compound	symmetry	case	method	volume that one added Ag atom takes up [Å³]	change of the cell's net moment with one Ag atom added [μB]
Mg22SnTe24	P1	interstitial Ag	r2SCAN+rVV10	28.7	0.00
SnIn$_2$HgSe$_2$S$_4$	No. 141	interstitial Ag atom	r2SCAN+rVV10	4.0	0.00
Cd$_3$HgS$_4$	No. 215	interstitial Ag atom	r2SCAN+rVV10	20.3	0.00
Lu3ScCr6O24	C2	interstitial Ag	r²SCAN	4.9	0.81